PBEsol gives the band of the N-C stretch of CH3 bonded to N (mixed with the N-C stretch of CH2 bonded to C and N; one mode per cell) at the reacting site before the step O-H* + (O)2Hf(NEtMe)2* → (O)3Hf(NEtMe)* + HNEtMe (earlier: Hf(NEtMe)4 binds at O-H and loses NEtMe as HNEtMe, then the grafted group loses NEtMe as HNEtMe to another O-H) on amorphous SiO2 surface carrying 4.1 × 10¹⁴ OH/cm² (computational cell 1.5 nm² in area) (remark: one small patch, and a learned potential made the glass) an average length of the stretching bonds of 1.447 Å.
rev-vdW-DF2 predicts that the band of the symmetric N-H stretch of NH2 bonded to Hf (the higher in wavenumber of 2 such; one mode per cell) at the reacting site after the step N-HfCl2(NH2)* + NH3 → N-HfCl(NH2)2* + HCl (earlier: HfCl4 binds at N-H and loses Cl as HCl, then NH3 replaces the grafted group's Cl with NH2, releasing HCl) on (0001) face of beta-Si3N4 carrying 6.0 NH2 sites and 6.0 NH sites per nm² (computational cell 1.5 nm² in area) (remark: the product may have lower forms) has an average length of the stretching bonds of 1.022 Å.
rev-vdW-DF2 gives the band of the symmetric N-C stretch of CH3 bonded to N (mixed with the rock of CH3 bonded to N; one mode per cell) at the reacting site after the step Si-H* + Mo(NtBu)2(NMe2)2 → Si-Mo(NtBu)2(NMe2)* + HNMe2 on Si(100)-(2×1), with one H on each dimer atom (1.2 nm² cell) (remark: the product may have lower forms) an average length of the stretching bonds of 1.460 Å.